First-principles data

hexagonal gallium nitride, Ag_Ga defect, charge -1, spin 1/2, about C3v symmetry, nucleus: Ga with 4 N at 1.92 to 1.96 Å, 1.92 Å from the atom with the most spin, mean of 3 alike; r²SCAN on HSE06 geometries; ⁶⁹Ga quadrupole coupling constant: 8.98 MHz; Voronoi spin population of the atom: -0.002 electrons
CH3NCHCCH2* → CH2CCHNCH2* + H* on Al/Cu-terminated θ-CuAl2(101); rev-vdW-DF2 (remark: not checked against measurements); ΔE of reaction with adsorbates at infinite separation: 0.71 eV
AlTa2C (P63/mmc), Li_i defect; optB86b-vdW on r²SCAN geometries (remark: not checked against measurements); heat of solution of Li from bulk lithium: 1.54 eV
amorphous indium gallium zinc oxide with an atomic ratio of In:Ga:Zn = 3:2:1, O atom (neighbours Ga at 1.91 Å (which has 5 O), Zn at 1.97 Å (4 O), Ga at 1.98 Å (4 O), In at 2.23 Å (6 O); 2.34 Å from the defect) at an O vacancy (charge 0; the missing O was bonded to 1 In, 2 Ga and 1 Zn; nearest metals In at 1.6 Å, Ga at 1.6 Å, Ga at 2.7 Å, Zn at 3.1 Å and Ga at 3.2 Å); LAK with a full core hole on r²SCAN geometries (remark: such values missed their lab check; a learned potential made the glass; the structure isn't a minimum in HSE06); O K-edge absorption onset shift relative to the same atom without the defect: -0.30 eV; O K-edge NEXAFS centroid shift referenced to the same atom without the defect: -0.05 eV
monoclinic HfO2 (P21/c), N on O's site next to a vacancy of O, on the O site with 3 Hf neighbours at a mean 2.08 Å and the O site with 3 Hf neighbours at a mean 2.08 Å, net spin 0 μB at charge +3 and 1 μB at charge +2, in a metastable form at charge +2; r²SCAN (remark: one charge is never the lowest (negative U)); configuration coordinate displacement ΔQ for the +3/+2 transition: 3.57 amu^½ Å; peak atomic displacement for the +3/+2 charge-state pair: 0.21 angstrom
amorphous Ga-Zn oxide (Ga:Zn = 1:2), Ga atom (bonded to 4 O; 2.40 Å from the defect) at interstitial H (charge -1; as H on metal; nearest metals Ga at 1.6 Å, Ga at 2.4 Å, Zn at 3.0 Å, Zn at 3.2 Å and Zn at 3.3 Å); r²SCAN (remark: such values missed their lab check; a learned potential made the glass; usually not the lowest form at this charge; includes a lasting rearrangement of the glass); C_Q (e²qQ/h) of ⁷¹Ga: 19.7 MHz; quadrupolar asymmetry parameter ηQ: 0.73
Ta2C (tantalum hemicarbide) (P-3m1), palladium diffusion via vacancies, substituting for Ta, as a complex with a vacant Ta site; r²SCAN; magnetic moment of Pd at the transition state: 0 μB; V_rel (saddle point): -4.5 Å^3; closest Pd-C contact in the saddle-point configuration: 2.30 angstrom; closest Pd-Ta contact in the saddle-point configuration: 2.73 angstrom
O vacancy in the interfacial region between HfO2 and the Ga-terminated GaAs(001) substrate, 0.4 Å into the amorphous HfO2 from interface 2, the lower cation-terminated (001) face of GaAs against HfO2, at a site bonded to 2 Ga + 1 Hf; HSE06 (remark: one site in one model; one charge is only metastable; this method missed its lab check; includes rebonding); vertical charge transition level above the GaAs VBM (charge -2 → -1): 0.60 eV; reorganization energy in the final charge state, q = -2 → -1: 1.01 eV; configuration coordinate displacement ΔQ for the -1/-2 transition: 15.2 amu^½ Å
normal Al-O bond near the interface of a-Al2O3 on a WSe2 monolayer, 1.8 Å into the amorphous Al2O3 from interface 1, total charge 0, reaction: among the atoms of Al-O + HF, a step that breaks Al-O and O-H and forms Al-F and O-H; HISS + transition-state theory with a kT/h prefactor (remark: one path at one site in one model; a more direct path may be much lower; an end point may not be fully relaxed; may include a change elsewhere in the stack; not checked against measurements); log10 of the zero-point-energy-corrected forward reaction frequency in Hz (s⁻¹) at 125 °C: 2.9; log10 of the zero-point-energy-corrected forward reaction frequency in Hz (s⁻¹) at 400 °C: 7.2
defect complex of an oxygen vacancy and an added hydrogen atom near the a-La2O3/a-SiO2 heterointerface, at a depth of 0.5 Å in amorphous La2O3 from interface 1; HISS (remark: one site in one model; a metastable level in HSE06; the glass itself may hold the carrier; includes a wider rearrangement of the stack; the same calculation in HSE06 missed its lab check); trap energy ET − EV for the +1/0 transition, with respect to the a-La2O3 valence band: 4.85 eV
AlN(10-10), with one NH2 on each top Al and one H on each top N, N atom (in C2H8AlN2; bonded to H, N and Al; accepting 2 H bonds from N, donating an H bond to N) of the adsorbed product of the step N-AlEt2* + N2H4 → N-AlEt(NHNH2)* + C2H6 (earlier: AlEt3 monomer binds at N-H and loses Et as C2H6), coverage 1.08 per nm²; HSE06 ΔSCF on r²SCAN+rVV10 geometries (remark: not checked against measurements; the product may have lower forms); N 1s binding energy minus that of N bonded to 2 H and N in gaseous N2H4: -3.73 eV
Si0.5Ge0.5(100)-(2×1) with one H on each dimer atom, then H replaced by Cl at 6.5 per nm², recoil ejection of GeCl from the surface, outward-normal kick to the whole GeCl group, 2 Ge-Ge and 1 Ge-Si bonds to the surface, Ge 2.05 Å below the highest atom, 1.22 nm² cell, 0 K; r²SCAN; mean length of its Ge-Ge bonds to the surface before the kick: 2.45 angstrom; Ge–Si bond length to the surface before the recoil: 2.47 angstrom; Ge-Cl bond length within the group before the kick: 2.17 angstrom; total Bader charge of the group before recoil: -0.11 e
wurtzite Al0.75Sc0.25N co-doped with Mg (8.33% of cation sites) and Ti (8.33% of cation sites), zero stress, one Al28Sc12Ti4Mg4N48 SQS supercell, coherent switching path through the planar layered-hexagonal structure; r²SCAN+rVV10; mean anion shift relative to the cation sublattice: 1.024 angstrom; path-averaged effective charge of an anion: -3.05 e
interstitial H near the interface of Al2O3 on cation-terminated In0.5Ga0.5As(001), 0.1 Å into the amorphous Al2O3 from interface 1, the upper cation-terminated (001) face of In0.5Ga0.5As against Al2O3, bonded to 1 O at charge +1, bonded to 1 O at charge -1, Fermi level at the VBM of In0.5Ga0.5As, against H2 molecules; HISS (remark: one site in one model; its depth differs with its charge; not checked against measurements); E_form(q = +1): -0.97 eV
the reaction SiH2I2* → SiHI2* + H* on Si/Ti-terminated C54-TiSi2(131) (axes a < b < c); harmonic transition-state theory on rev-vdW-DF2 (remark: this method missed its lab check on barriers; an adsorbate has partly split; it probably has a faster way to split); 200 °C forward rate constant, log10(k/s⁻¹): 10.3; 300 °C forward rate constant, log10(k/s⁻¹): 10.8; 400 °C forward rate constant, log10(k/s⁻¹): 11.2
a shorted capacitor of wurtzite ZnO (0001) between N-ended WN(0001) electrodes, 8 cation planes thick, NiAs-type WN strained to fit the film, abrupt single-domain model, planes counted from the interface that the polarization points away from; r²SCAN+rVV10 (remark: not checked against measurements; an electrode reconstructed); cation ⟨q_Bader⟩ in cation layer 7: 1.27 e; cation ⟨q_Bader⟩ in cation layer 8: 1.29 e
Ge(100)-(2×1) with 0.5 ML SH and 0.5 ML H (one of each on every dimer, SH all on one side of the row), band of the Hf-N stretch of N bonded to two C and Hf (mixed with the rock of CH3 bonded to N; symmetric N-C stretch of CH3 bonded to N; 2 modes per cell) at the reacting site after the step S-H* + Hf(NMe2)4 → S-Hf(NMe2)3* + HNMe2, in-plane cell area of 1.3 nm²; r²SCAN+rVV10 (remark: the product may have lower forms); d_avg of the bonds involved in the stretching mode: 2.006 angstrom; Cartesian harmonic force constant k coupling the two atoms along their bond: 20.4 eV/Å²; band composition (share of the assigned motion): 49 %
Co (cobalt) (P63/mmc), free-standing (0001) slab, 0.79 nm thick,, slab of 4 atomic layers, ordered H adlayer (9.6 atoms/nm²) on the top surface; RPBE on rescaled PBEsol geometries (remark: not checked against measurements); adsorption energy per H atom relative to ½ H2 (negative = bound, no ZPE): -0.33 eV
A-type lanthanum oxide, C_O defect, M_tot = 2 μ_B at q = 0, M_tot = 1 μ_B at q = -1; HISS (remark: such values missed their lab check); vertical emission energy for radiative electron capture at charge state 0: 1.41 eV; vertical photoionisation energy for electron release from charge state -1: 2.97 eV
sapphire (alumina), H_i–Ca_Al center, charge +1, spin 1/2, about C1 symmetry, nucleus: Al with 6 O at 1.85 to 1.98 Å, 1.87 Å from the atom with the most spin; HSE06 (remark: the isotropic part lacks core polarization); isotropic component of the aluminum-27 hyperfine interaction: -12.8 MHz; ²⁷Al anisotropic hyperfine constant b (A∥ = a + 2b): 0.79 MHz
diffusion of the pair of substitutional In and a vacancy on Al sites along the Σ3 (112)[1-10] symmetric tilt grain boundary in L12 Al3Sc; r²SCAN (remark: not checked against measurements); ΔEm ([1-10]): 1.25 eV; ΔEm ([11-1]): 1.26 eV; lowest-direction migration energy relative to bulk: 0.11 eV; migration barrier in the easiest direction minus the bulk's, plus the segregation energy: -0.42 eV
quartz (silica) (P3221), Hf_Si–Al_Si center, charge 0, spin 1/2, about C1 symmetry, nucleus: Si with 4 O at 1.60 to 1.62 Å, 4.75 Å from the atom with the most spin; DD-PBE0 on HSE06 geometries (remark: HSE06, which gave the structure, may spread the hole too far); Voronoi spin population of the atom: 0.000 electrons
adsorbate-free β-Ga2O3(010), reaction GaCl3(CO)* + CO(g) → GaCl3(CO)2* at a top Ga atom (originally bonded to 3 O), surface area of 1.37 nm² per cell; r²SCAN+rVV10 (remark: not checked against measurements; a state may be metastable; the surface is metastable, as it has a lower form); reaction energy of the ligand's uptake: 0.09 eV
gas-phase dissociative electron attachment e⁻ + MnCp(CO)(PH3) → MnCp(PH3)⁻ (as loosely held pieces) + CO; r²SCAN-D4//ωB97X-D3(BJ) (remark: not checked against measurements; a ground state's spin is unsure); 0 K thermochemical threshold energy: 1.61 eV
gaseous SbOCl, name: chlorooxoantimony; binary-encounter-Bethe (BEB) theory on G0W0 levels//ωB97X-D3(BJ) (remark: not checked against measurements); total EI cross section (100 eV): 9.01 Å²; total EI cross section (200 eV): 7.03 Å²; total EI cross section (500 eV): 4.06 Å²; total EI cross section (1000 eV): 2.44 Å²
4H-silicon carbide (P63mc), Va_C–F_C center, both defects at cubic (k) sites of the C sublattice, net magnetic moment 0 μB at q = +3 and 1 μB at q = +2, not the lowest-energy form but a metastable one at q = +3; HISS (remark: from an extrapolated curve; such barriers missed their lab check, and real ones can be far lower); classical electron capture barrier at charge +3 from the configuration coordinate diagram: 1.36 eV
a regular As-As bond near the interface of Al2O3 on As-terminated GaAs(001), 1.5 Å into the GaAs from interface 2, the lower As-terminated (001) face of GaAs against Al2O3, total charge 0, reaction: among the atoms of As-As + H2, a step that breaks As-As, As-H, As-H, O-Al and Al-H and forms As-H, As-H and As-H; HSE06 (remark: one path at one site in one model; an end point may not be fully relaxed; not checked against measurements); energy of the initial state with respect to the neutral site plus free H2: 0.16 eV; energy of the final state with respect to the neutral site plus free H2: -0.14 eV
InAs(110), clean surface, band of the In-O stretch of O bonded to In and Mo (mixed with the skeletal bend at Mo bonded to As, Cl and two O; skeletal bend at In bonded to three As and O; one mode per cell) at the reacting site after the step MoO2Cl2 → MoO2Cl* + Cl*, in-plane cell area of 1.6 nm²; rev-vdW-DF2 (remark: the product may have lower forms); band position (harmonic approximation): 316 cm⁻¹
gas-phase dissociative electron attachment e⁻ + Nb(O)H(OiPr)2 → Nb(O)H(OiPr)⁻ + OiPr; PBE0-D3(BJ)//ωB97X-D3(BJ) (remark: not checked against measurements; a ground state's spin is unsure); 0 K thermochemical threshold energy: 3.67 eV
wurtzite InN (P63mc), Ta on In's site, charge +2, no free-carrier scattering, 1e20 defects/cm³, averaged over directions; PBEsol (partly with r²SCAN force constants) + T-matrix and Boltzmann transport (remark: the same calculation in r2SCAN missed its lab check on dopants that give free carriers; the defect's scattering is probably a little low; from a small supercell, whose images affect the defect strongly; the host's gap nearly or wholly closes in this functional); 200 K lattice thermal conductivity: 98.4 W/mK; 400 K lattice thermal conductivity: 51.3 W/mK; 600 K lattice thermal conductivity: 34.6 W/mK
aqueous conversion of [Cu(C3H4N2)2(OH)(H2O)2]⁺ (square pyramidal, doublet, ligand bound by 2 ring N, protonated at ring N ×2) to [Cu(C3H4N2)2(OH)(H2O)]⁺ (square planar, doublet, ligand bound by 2 ring N, protonated at ring N ×2), balanced by liquid water; ligand, in any protonation state: pyrazole; ωB97M-V/SMD//B3LYP-D4 with no outer waters (remark: not checked against measurements); standard Gibbs energy difference (products − reactants) at 25 °C: 5.1 kJ mol⁻¹
amorphous indium gallium zinc oxide with an atomic ratio of In:Ga:Zn = 4:1:1, Zn atom (bonded to 4 O; 3.94 Å from the defect) at an O vacancy (charge 0; the missing O was bonded to 2 In and 1 Ga; nearest metals Ga at 1.6 Å, In at 1.8 Å, In at 2.5 Å, In at 3.3 Å and In at 3.5 Å); r²SCAN (remark: such values missed their lab check; a learned potential made the glass); C_Q(⁶⁷Zn): 8.6 MHz; quadrupolar asymmetry parameter ηQ: 0.83